Computed values

Crystal	Space group	Method	Calculated band gap [eV]
Hf1 Si1	Cmcm	N12-SX	0.00
Ge1 Si2	C2/m	evGW0@r2SCAN	1.04